First-principles data

| Crystal | Space group | System | Functional | Remark | Result | expt. |
|---|---|---|---|---|---|---|
| Zr₇HfN₈ | C2/m | Bi replacing Zr (BiZr) (site 2 of 4), site fraction 1/14 | r2SCAN | - | lattice constant a 11.29 Å; lattice constant b 6.530 Å; lattice constant c 5.649 Å; mean distance from the doped site to its 6 nearest neighbours 2.404 Å; change in volume per atom 2.277 % | - |
| MoW₂TaS₈ | Pmm2 | Nb replacing W (NbW) (site 1 of 2), 25% Nb doping | optB86b-vdW | - | density of states within about 0.4 eV of the Fermi level 0.331 states/eV per atom | - |
| BiSbS₃ | P2₁/m | two-dimensional (2D) nanosheet, 1 monolayer | PBEsol+D3(BJ) | - | calculated band gap 0.71 eV | - |
| CdRh₂Ge₃ | Fmm2 | - | PBE | - | formation energy -0.23 eV/atom | - |
| rh-indium sesquioxide | - | (0001) facet, film 7.3 angstroms in thickness | WC | doubtful: it includes the strain energy of another functional's geometry | surface energy 1.11 J/m2 | - |
| Hf4TeS3O20 | Pm | - | PBE | - | density 4.530 g/cm³; mean distance to the nearest neighbour 1.668 Å; lattice constant a 6.988 Å; lattice constant b 5.659 Å; lattice constant c 11.66 Å; β of the conventional cell 91.47 ° | - |
| BCT-zinc(II) oxide | - | (100) facet, film 5.5 angstroms in thickness | PBE | - | ionization energy 5.36 eV | ZnO (P63mc): ionisation energy = 7.82 eV (photothreshold) |
| zinc-blende AlAs | F-43m | (110) surface, 6.1 Å film | r2SCAN+rVV10 | doubtful: it includes the strain energy of another functional's geometry | surface energy 1.03 J/m2 | - |